HfY5Sb6 in C2/m by r2SCAN+rVV10 → Im ε_inter at ħω = 3 eV 12, Im ε_inter at ħω = 5 eV 11
InZn3Ni4 in R-3m by r²SCAN → Im ε_inter at ħω = 0.5 eV 32, Im ε_inter at ħω = 0.75 eV 15, Im ε_inter at ħω = 1 eV 15, Im ε_inter at ħω = 1.25 eV 17, Im ε_inter at ħω = 1.5 eV 15, Im ε_inter at ħω = 2 eV 11
AuSmAs2 in Cmce by r²SCAN → Im ε_inter at ħω = 3 eV 17, Im ε_inter at ħω = 5 eV 8.3
Sn4Zn3PdBa2 in P-4m2 by r²SCAN → Im ε_inter at ħω = 0.5 eV 63, Im ε_inter at ħω = 0.75 eV 46, Im ε_inter at ħω = 1 eV 30, Im ε_inter at ħω = 1.25 eV 15, Im ε_inter at ħω = 1.5 eV 12, Im ε_inter at ħω = 2 eV 18
AgPd5Fe4 in P4/mmm by r²SCAN → Im ε_inter at ħω = 0.5 eV 42, Im ε_inter at ħω = 0.75 eV 26, Im ε_inter at ħω = 1 eV 23, Im ε_inter at ħω = 1.25 eV 24, Im ε_inter at ħω = 1.5 eV 23, Im ε_inter at ħω = 2 eV 20
ScHfRuZn in P4mm by r²SCAN → Im ε_inter at ħω = 0.5 eV 12, Im ε_inter at ħω = 0.75 eV 11, Im ε_inter at ħω = 1 eV 14, Im ε_inter at ħω = 1.25 eV 17, Im ε_inter at ħω = 1.5 eV 23, Im ε_inter at ħω = 2 eV 23
RuTa3Hf2 in P6_3/mmc by r²SCAN → Im ε_inter at ħω = 0.5 eV 65, Im ε_inter at ħω = 0.75 eV 55, Im ε_inter at ħω = 1 eV 46, Im ε_inter at ħω = 1.25 eV 49, Im ε_inter at ħω = 1.5 eV 39, Im ε_inter at ħω = 2 eV 33
SnPdSb in P2_1/c by r²SCAN → Im ε_inter at ħω = 0.5 eV 47, Im ε_inter at ħω = 0.75 eV 41, Im ε_inter at ħω = 1 eV 39, Im ε_inter at ħω = 1.25 eV 32, Im ε_inter at ħω = 1.5 eV 36, Im ε_inter at ħω = 2 eV 31